We ran r²SCAN+rVV10 with HSE06 band edges on tetragonal LuPO4(110) covered by cubic Ag(100) (remark: this method failed a lab check: a barrier's change between two metals on one substrate) and found that its electron barrier is 3.25 eV and its hole barrier is 5.04 eV. We ran r²SCAN+rVV10 with HSE06 band edges on P-3m1 PdTe2(0001) on R3m ZrCl2(0001) (remark: this method failed a lab check: a barrier's change between two metals on one substrate) and found that its electron barrier is 1.17 eV and its hole barrier is 0.197 eV. We ran r²SCAN+rVV10 with HSE06 band edges on hexagonal InGaO3(0001) covered by tetragonal In(101) (remark: this method failed a lab check: a barrier's change between two metals on one substrate) and found that its electron barrier is 0.511 eV and its hole barrier is 2.79 eV. When cubic SrO(100) covered by cubic HfN(100) is calculated with r²SCAN+rVV10 with HSE06 band edges (remark: this method failed a lab check: a barrier's change between two metals on one substrate), the electron barrier is -0.125 eV and the hole barrier is 4.90 eV. We ran r²SCAN+rVV10 with HSE06 band edges on cubic SiGe(110) covered by cubic DyH2(111) (remark: this method failed a lab check: a barrier's change between two metals on one substrate; 4f levels left out) and found that its electron barrier is 0.919 eV and its hole barrier is 0.0888 eV. When a LaSi2 contact on AlP(001) is calculated with r²SCAN with HSE06 band edges (remark: this method failed a lab check: a barrier's change between two contacts on one III–V crystal; this method failed a lab check: a barrier's change between two nitrides or other such compounds on Si or Ge), the electron barrier is 0.816 eV and the hole barrier is 1.44 eV. We ran r²SCAN+rVV10 with HSE06 band edges on monoclinic HfO2(11-1) covered by hexagonal ZrB2(10-11) (remark: this method failed a lab check: a barrier's change between two metals on one substrate) and found that its electron barrier is 1.99 eV and its hole barrier is 3.67 eV. We ran r²SCAN with HSE06 band edges on a Na contact on ZnS(001) (remark: this method failed a lab check: a barrier's change between two contacts on one III–V crystal; this method failed a lab check: a barrier's change between two nitrides or other such compounds on Si or Ge) and found that its electron barrier is 0.545 eV and its hole barrier is 2.81 eV. We ran r²SCAN+rVV10 with HSE06 band edges on cubic AlSb(100) covered by cubic Pt(100) (remark: this method failed a lab check: a barrier's change between two metals on one substrate) and found that its electron barrier is 1.33 eV and its hole barrier is 0.227 eV. As measured, Pt on AlSb has a Schottky barrier for holes of 0.58 eV (p-type). When hexagonal AlN(11-20) covered by tetragonal NbRu(101) is calculated with r²SCAN+rVV10 with HSE06 band edges (remark: this method failed a lab check: a barrier's change between two metals on one substrate), the electron barrier is 2.81 eV and the hole barrier is 2.83 eV. We ran r²SCAN+rVV10 with HSE06 band edges on hexagonal AlN(0001)A covered by hexagonal ScB2(0001) (remark: this method failed a lab check: a barrier's change between two metals on one substrate) and found that its electron barrier is 3.07 eV and its hole barrier is 2.57 eV. When hexagonal CdSe(10-10) covered by rhombohedral MoB2(10-11) is calculated with r²SCAN+rVV10 with HSE06 band edges (remark: this method failed a lab check: a barrier's change between two metals on one substrate), the electron barrier is 0.224 eV and the hole barrier is 1.23 eV. We ran r²SCAN with HSE06 band edges on a W contact on SiGe(110) and found that its electron barrier is 0.410 eV and its hole barrier is 0.624 eV. When trigonal MgBr2(0001) covered by cubic MgAg(110) is calculated with r²SCAN+rVV10 with HSE06 band edges (remark: this method failed a lab check: a barrier's change between two metals on one substrate), the electron barrier is 1.04 eV and the hole barrier is 4.42 eV. We ran r²SCAN+rVV10 with HSE06 band edges on TiO2(100) [P4_2/mnm] covered by TaN(10-10) [P-6m2] (remark: this method failed a lab check: a barrier's change between two metals on one substrate) and found that its electron barrier is 1.05 eV and its hole barrier is 2.32 eV. We ran r²SCAN with HSE06 band edges on Cu on Ge(110) and found that its electron barrier is 0.564 eV and its hole barrier is 0.0882 eV. Measurements on Cu on Ge find a Schottky barrier for electrons of 0.48 eV (300 K, n-type). When a Ru contact on Ga2AsSb(110) is calculated with r²SCAN with HSE06 band edges (remark: this method failed a lab check: a barrier's change between two contacts on one III–V crystal; this method failed a lab check: a barrier's change between two nitrides or other such compounds on Si or Ge), the electron barrier is -0.0449 eV and the hole barrier is 0.457 eV. When cubic MgO(100) covered by orthorhombic CrB(010) is calculated with r²SCAN+rVV10 with HSE06 band edges (remark: this method failed a lab check: a barrier's change between two metals on one substrate), the electron barrier is 2.46 eV and the hole barrier is 4.24 eV. We ran r²SCAN+rVV10 with HSE06 band edges on cubic BP(110) covered by hexagonal Ti2InN(10-10) (remark: this method failed a lab check: a barrier's change between two metals on one substrate) and found that its electron barrier is 0.964 eV and its hole barrier is 0.986 eV. We ran r²SCAN+rVV10 with HSE06 band edges on cubic CdS(110) covered by monoclinic TaSb2(001) (remark: this method failed a lab check: a barrier's change between two metals on one substrate) and found that its electron barrier is -0.0481 eV and its hole barrier is 2.16 eV. We ran r²SCAN+rVV10 with HSE06 band edges on the Ru(10-11)/1L Sb2Te3 junction (remark: the sheet didn't stay whole; this method failed a lab check: a barrier's change between two contacts, against spectra) and found that its electron barrier is 0.0486 eV and its hole barrier is 0.685 eV. When tetragonal HfSiO4(110) covered by hexagonal Ru(10-11) is calculated with r²SCAN+rVV10 with HSE06 band edges (remark: this method failed a lab check: a barrier's change between two metals on one substrate), the electron barrier is 2.74 eV and the hole barrier is 4.55 eV. We ran r²SCAN+rVV10 with HSE06 band edges on cubic SrO(100) covered by cubic Yb(100) (remark: this method failed a lab check: a barrier's change between two metals on one substrate) and found that its electron barrier is -0.121 eV and its hole barrier is 4.90 eV. When a Gd contact on BP(110) is calculated with r²SCAN with HSE06 band edges (remark: this method failed a lab check: a barrier's change between two contacts on one III–V crystal; this method failed a lab check: a barrier's change between two nitrides or other such compounds on Si or Ge; 4f levels left out), the electron barrier is 1.46 eV and the hole barrier is 0.487 eV.